Simulation summary

At the dielectric-dependent PBE0 level, amorphous Sc0.5Sn0.5O1.07N0.46 on 4H-SiC (remark: a learned potential made the glass) shows a computed insulator gap of 3.07 eV. At the dielectric-dependent PBE0 level, an a-Al$_{0.7}$La$_{0.3}$O$_{0.91}$N$_{0.39}$ gate dielectric on GaN (remark: a learned potential made the glass) shows a computed insulator gap of 4.72 eV.